alpha-gallium(III) nitride, vacant Ga site, total spin moment of 3 μB in the 0 charge state and 2 μB in the -1 charge state by hybrid DFT (HSE06) (remark: the spin is unsure) -> transition level above valence band (0/-1) 1.42 eV, transition level below conduction band (0/-1) 1.79 eV
Pd adatom defect in free-standing monolayer MoSe$_{2}$ (2H phase) by dielectric-dependent range-separated hybrid r²SCAN (remark: a charge is only barely stable; such values missed their lab check) -> transition level above valence band (+1/0) 0.02 eV, transition level below conduction band (+1/0) 2.42 eV, transition level relative to the vacuum level (+1/0) -5.97 eV
wurtzite BeO [P63mc], interstitial Ni by DD-RSH-CAM (remark: a lower state may be missing; less sure for a partly filled d or f shell; the host's gap may be too wide; this method missed its lab check) -> transition level above valence band (+2/+1) 6.17 eV, transition level below conduction band (+2/+1) 5.50 eV, transition level above valence band (+1/0) 8.11 eV, transition level below conduction band (+1/0) 3.57 eV, transition level above valence band (0/-1) 9.33 eV, transition level below conduction band (0/-1) 2.34 eV
zinc-blende GaSb [F-43m], interstitial H by r²SCAN+rVV10 with HSE06 band edges (remark: an unsure finite-size correction; spin-orbit coupling matters here, and is left out) -> transition level above valence band (+1/-1) 0.42 eV, transition level below conduction band (+1/-1) 0.46 eV
Co interstitial in hydrogenated amorphous silicon carbonitride (a-SiCN:H, 39 at.% H), average of the lowest-energy sites of the cells by DFT (r2SCAN) (remark: not checked against measurements; the glass is a bond-switching model; charge or spin leaves the guest in some cells; inside a band) -> transition level above valence band (+3/+2) -1.21 eV
β-gallium(III) oxide [C2/m], F incorporated on the O sublattice, Wyckoff position 4i, 3-fold coordinated by Ga, average bond length 1.91 Å by DD-RSH-CAM + a hydrogenic model with r²SCAN's band mass (remark: the host's gap may be too wide; this method missed its lab check) -> transition level above valence band (+1/0) 5.72 eV, transition level below conduction band (+1/0) 0.03 eV
carbon [Fd$\bar{3}$m], H in an interstitial position, ground-state configuration in each charge state by DD-r²SCAN -> transition level above valence band (+1/0) 1.58 eV, pressure coefficient of the transition level's height above the valence band (+1/0) 8 meV/GPa, pressure coefficient of the transition level's depth below the conduction band (+1/0) -2 meV/GPa
C on S's site beside C on S's site in the same plane in free-standing monolayer 2H-MoS2 by r²SCAN+rVV10 (remark: such values missed their lab check) -> transition level above valence band (+1/0) -0.28 eV, transition level below conduction band (+1/0) 2.05 eV, transition level relative to the vacuum level (+1/0) -6.44 eV, transition level above valence band (0/-1) 1.22 eV, transition level below conduction band (0/-1) 0.55 eV, transition level relative to the vacuum level (0/-1) -4.94 eV
4H-SiC [P63mc], Pd on C's site, on the 2b site with 4 Si neighbours at a mean 1.88 Å by G0W0@r²SCAN + r²SCAN relaxation energies (remark: less sure for a partly filled d or f shell; the host's gap may be too narrow; not converged with the cell's size; not checked against measurements) -> transition level above valence band (+2/+1) 1.77 eV, transition level above valence band (+1/0) 2.26 eV
substitutional Ge on the Sn site in freestanding 1T-SnS$_{2}$ monolayer by hybrid DFT (HSE06) (remark: the defect holds the carrier little better than the perfect sheet does; one charge is never the lowest in HSE06 (negative U); such values missed their lab check) -> transition level above valence band (+1/0) -0.12 eV, transition level below conduction band (+1/0) 2.64 eV, transition level relative to the vacuum level (+1/0) -7.56 eV
diamond cubic silicon, Ca in an interstitial position, total spin moment of 1 μB in the +1 charge state and 2 μB in the 0 charge state by HISS (remark: the spin is unsure; depends on the cell's size; this method missed its lab check) -> transition level above valence band (+1/0) 1.38 eV, transition level below conduction band (+1/0) 0.04 eV
wurtzite cadmium sulphide, Cr in an interstitial position by r²SCAN+rVV10 with HSE06 band edges (remark: a lower state may be missing; less sure for a partly filled d or f shell; a charge may not be stable; an unsure finite-size correction) -> transition level above valence band (+3/+2) 0.24 eV, transition level below conduction band (+3/+2) 1.99 eV